DFT results

[vdW-DF2] Cr2Ti2WC5 (R-3m, no. 166), molybdenum-for-tungsten substitution, 1 in 4 (remark: doubtful: it includes the strain energy of another functional's geometry): substitution energy = -0.2 eV
[GAM] Ti2VO5 (C2/c, no. 15), lead-for-titanium substitution, 1 in 8 (remark: doubtful: it includes the strain energy of another functional's geometry): substitution energy = 4.7 eV
[rVV10] NbTe5 (Cmcm, no. 63), hafnium-for-niobium substitution, 1 in 6: substitution energy = -1.2 eV
[HSE06] Ba2CdPoO6 (Fm-3m, no. 225), nitrogen-for-oxygen substitution, 1 in 24 (remark: doubtful: it includes the strain energy of another functional's geometry): substitution energy = 5.2 eV
[r²SCAN+SOC] LaPdAgAl2 (Cmme, no. 67), lead-for-aluminum substitution (5-fold site), 1 in 12 (remark: doubtful: it includes the strain energy of another functional's geometry): substitution energy = 0.6 eV
[LDA] indium bismuthide (P-6m2, no. 187), mercury-for-indium substitution, 1 in 18 (remark: doubtful: it includes the strain energy of another functional's geometry): substitution energy = 0.3 eV
[SevenNet-l3i5+D3(BJ) (machine-learned potential)] BaH5O3Br (P4/nmm, no. 129), fluorine-for-oxygen substitution (1-fold site), 1 in 12: substitution energy = -0.2 eV
[SCAN+rVV10] K2H2AlOF5 (Cmcm), Ge substituting for Al, 1 in 4 (remark: doubtful: it includes the strain energy of another functional's geometry): substitution energy = 7.3 eV
[r2SCAN] Ga2AlP2As (P3m1, no. 156), sulfur-for-phosphorus substitution (site 3 of 4), 1 in 12: substitution energy = 0.8 eV
[optPBE-vdW] Zr2SnPtSe8 (P3m1, no. 156), sulfur-for-selenium substitution (site 3 of 8), 1 in 32: substitution energy = -0.5 eV
[r²SCAN+SOC] Ni2InBi (P-6m2, no. 187), antimony-for-bismuth substitution (site 1 of 2), 1 in 9 (remark: doubtful: it includes the strain energy of another functional's geometry): substitution energy = -0.8 eV
[LDA] Hg2GeSe4 (I-4, no. 82), gallium-for-mercury substitution (site 2 of 2), 1 in 10 (remark: doubtful: it includes the strain energy of another functional's geometry): substitution energy = -0.1 eV
[PET-OMat-S+D3(BJ) (machine-learned potential)] HfGeO4 (I41/a), Ir substituting for Hf, 1 in 10: substitution energy = 11.6 eV
[PET-OMat-S (machine-learned potential)] ZrMoSe3Te (P3m1, no. 156), phosphorus-for-selenium substitution (site 3 of 3), 1 in 12 (remark: doubtful: it includes the strain energy of another functional's geometry): substitution energy = 1.2 eV
[HSE06] rubidium tetracyanoborate (I41/a, no. 88), germanium-for-boron substitution, 1 in 4 (remark: doubtful: it includes the strain energy of another functional's geometry): substitution energy = 4.8 eV
[HSE06] Y8CN3 (R-3m, no. 166), lanthanum-for-yttrium substitution (next to 3 N), 1 in 32 (remark: doubtful: it includes the strain energy of another functional's geometry): substitution energy = 0.5 eV
[HSE06] Ta3Sn (Pm-3n), Pb substituting for Ta, 1 in 24 (remark: doubtful: it includes the strain energy of another functional's geometry): substitution energy = 1.5 eV
[MACE-MPA-0+D3(BJ) (machine-learned potential)] Sn3ZnO4 (Amm2, no. 38), antimony-for-zinc substitution (site 1 of 2), 1 in 4: substitution energy = -0.3 eV
[PBEsol] Zn7Al (P-6m2, no. 187), cadmium-for-zinc substitution (site 3 of 3), 1 in 21: substitution energy = 0.3 eV
[r2SCAN] NbPd6Cu (P4/mmm, no. 123), iron-for-copper substitution, 1 in 4: substitution energy = -0.2 eV
[HSE06] YAgAl (P31m, no. 157), magnesium-for-silver substitution (next to 6 Al and 3 Y), 1 in 9 (remark: doubtful: it includes the strain energy of another functional's geometry): substitution energy = 0.8 eV
[PET-OMat-S (machine-learned potential)] Hf6Zr2N (Fm-3m), Pb substituting for Hf, 1 in 24: substitution energy = 0.6 eV
[PBEsol] Ti3Nb2VN6 (Pmm2, no. 25), bismuth-for-niobium substitution (site 1 of 2), 1 in 8: substitution energy = 7.2 eV
[PET-OMAD-S (machine-learned potential)] Sn2GeSi9 (P1, no. 1), indium-for-tin substitution (next to 2 Ge and 2 Si), 1 in 4: substitution energy = 0.4 eV